reaction cyclo[CH(SiCl$_2$)CHCHCHCH]* → cyclo[CH(SiCl)CHCHCHCH]* + Cl* on Si-terminated HfSi(210) (axes b < c < a)
functional: r2SCAN+rVV10//rev-vdW-DF2
remark: the same calculation in rev-vdW-DF2 missed its lab check
activation barrier relative to the adsorbed reactant: 0.08 eV

reaction iPr-amd* → CH3CH(CH3)NCCH3* + CH3CH(CH3)N* on Al/Cu-terminated θ-CuAl2(101), iPr-amd: N,N'-diisopropylacetamidinate
functional: optB88-vdW//rev-vdW-DF2
remark: the same calculation in rev-vdW-DF2 missed its lab check
activation barrier relative to the adsorbed reactant: 1.12 eV

the reaction TiF4* → TiF3* + F* on Al-terminated γ-TiAl(110) precovered with 8.8 H per nm², 1.37 nm² cell
functional: RPBE//rev-vdW-DF2
activation barrier relative to the adsorbed reactant: 1.10 eV
transition-state energy referenced to the vapor-phase reactant: -0.68 eV
ΔE$_{TS}$ relative to the clean surface (gas-phase reference for both): -0.20 eV

AlH$_2$(acac)* to AlH(acac)* + H* conversion on the (111) surface of platinum, acac: acetylacetonate
functional: rev-vdW-DF2
remark: this method missed its lab check; the saddle is mainly another motion than the bond's breaking
activation barrier relative to the adsorbed reactant: 0.06 eV
transition-state energy referenced to the vapor-phase reactant: -0.25 eV

SiCl$_3$F* → SiCl$_3$* + F* on Co/Si-terminated CoSi$_2$(110)
functional: r2SCAN+rVV10//rev-vdW-DF2
remark: the same calculation in rev-vdW-DF2 missed its lab check; the path may rise further; only an estimate, as no saddle converged
activation barrier relative to the adsorbed reactant: 0.71 eV
transition-state energy referenced to the vapor-phase reactant: 0.23 eV

Ta(CH$_3$OH)(CH$_3$O)$_3$(NH)* → Ta(CH$_3$O)$_3$(NH)* + CH$_3$OH* on TaN(10-11) (ε phase, N-term.)
functional: RPBE//rev-vdW-DF2
activation barrier relative to the adsorbed reactant: 0.33 eV

elementary step AlF$_2$* + * → AlF* + F* on Rh(100)
functional: r2SCAN+rVV10//rev-vdW-DF2
remark: the same calculation in rev-vdW-DF2 missed its lab check
activation barrier relative to the adsorbed reactant: 0.84 eV

surface reaction Al(CH$_3$CH(CH$_2$)CH$_3$)F(ads) → Al(CH$_3$CH(CH$_2$)CH$_3$)(ads) + F(ads) on NiAl(100) with Al termination
functional: RPBE//rev-vdW-DF2
activation barrier relative to the adsorbed reactant: 0.30 eV